We ran r²SCAN on cubic Ti2WAl (space group Fm-3m) (face: (1 0 0)) and found that its proportion of the equilibrium crystal habit covered by {100} faces is 2 %.